compound  space group  case  functional  result
Hf5ZrC4N2  P3m1  neutral C-on-N antisite (site 1 of 2), 48-atom cell, from the pure elements  r²SCAN  formation energy 1.66 eV
YSc2InN4  Cmmm  -  AM05  calculated widest gap near the Fermi level 0.697 eV; calculated gap between filled and empty levels 0.697 eV
Sc5HfN6  C2/m  -  vdW-DF-C09  density of states within about 0.4 eV of the Fermi level 0.126 states/eV per atom
WTiO4  P21  (0 0 1) face, d_slab = 10.1 Å  r2SCAN+rVV10  ionization energy 6.17 eV